Crystal; Symmetry; Theory; Result
NiPd2Bi4; C2/m; r2SCAN meta-GGA; "bare intraband plasma frequency ħω_p 5.54 eV; minimum Drude plasma frequency over polarization directions 4.82 eV; lowest bulk plasmon energy 15.01 eV; LSPR quality factor −ε′/ε″ (λ = 633 nm) 0.67; absorptance averaged over the solar spectrum in the opaque limit 27 %; luminous transmittance of a 10 nm thick film 21 %"
PtZr4N2; Cmcm; r2SCAN meta-GGA; "shortest Zr–N bond length 2.27 Å; shortest Zr–Pt bond length 2.68 Å"